Crystal	Symmetry	System	Theory	Cell volume per atom [Å3/atom]
ZrMo₂SiC₄	P3m1	under biaxial strain of -0.5% in the (112̄0) plane	GGA-PBEsol	12.6